{"formula": "trigonal V2Nb3TaC3", "sg": "P3m1", "case": "neutral vanadium vacancy defect (site 1 of 2), 36-atom cell", "xc": "r2SCAN+SOC", "density of states within about 0.4 eV of the Fermi level [states/eV per atom]": 0.493}
{"formula": "tetragonal Sn4AuPd", "sg": "P4/mmm", "case": "In-for-Sn substitution, 1 in 16", "xc": "HSE06", "remark": "doubtful: it includes the strain energy of another functional's geometry", "substitution energy [eV]": -0.34}
{"formula": "Rb2CdZn2O4", "sg": "C2/m", "case": "neutral H interstitial, 36-atom cell, from the pure elements", "xc": "r2SCAN+D3(BJ)-ATM", "defect formation energy [eV]": 0.92}
{"formula": "orthorhombic InI2(001)", "sg": "Pnna", "case": "16.6 Å film", "xc": "r²SCAN", "calculated smallest direct gap [eV]": 2.248}
{"formula": "tetragonal Nb2HfN", "sg": "P4/nmm", "xc": "GGA-PBEsol", "elastic constant C33 [GPa]": 327.7, "elastic constant C44 [GPa]": 51.14, "Poisson's ratio (Hill average)": 0.360, "longitudinal speed of sound in a polycrystal [km/s]": 5.277, "transverse speed of sound in a polycrystal [km/s]": 2.466, "elastic Debye temperature [K]": 337.2}
{"formula": "monoclinic Mo4W2NbTa2", "sg": "C2/m", "xc": "vdW-DF-cx", "density of states within about 0.2 eV of the Fermi level [states/eV per atom]": 0.446}
{"formula": "rhombohedral Nb3Ta4", "sg": "R-3m", "case": "neutral Nb vacancy defect (next to 1 Nb and 7 Ta), 28-atom cell", "xc": "r²SCAN", "mean outward shift of the defect site's first shell of neighbours [Å]": -0.147, "largest shift of a host atom [Å]": 0.225}
{"formula": "cubic NiPd7", "sg": "Fm-3m", "case": "neutral interstitial H atom, 32-atom cell", "xc": "r²SCAN", "largest shift of a host atom [Å]": 0.048}
{"formula": "monoclinic GaIn5AsPSb4", "sg": "Cm", "xc": "r²SCAN", "density [g/cm³]": 5.468, "mean distance to the nearest neighbour [Å]": 2.646, "lattice constant a [Å]": 19.35, "lattice constant b [Å]": 4.462, "lattice constant c [Å]": 8.939, "β of the conventional cell [°]": 103.3}
{"formula": "monoclinic AgYCaS3", "sg": "P2_1/m", "case": "neutral Ag vacancy defect, 24-atom cell, from the pure elements", "xc": "LDA", "remark": "doubtful: it includes the strain energy of another functional's geometry", "defect formation energy [eV]": 1.05}
{"formula": "MgHgBeS3", "sg": "P3m1", "case": "(11-20) surface, 3.9 Å film", "xc": "r²SCAN", "surface energy [J/m²]": 0.24}
{"formula": "orthorhombic Pt2Ir4Mo5W", "sg": "Pmm2", "case": "neutral antisite W on the Pt sublattice (site 1 of 2), 48-atom cell, from the pure elements", "xc": "r²SCAN", "defect formation energy [eV]": 1.53}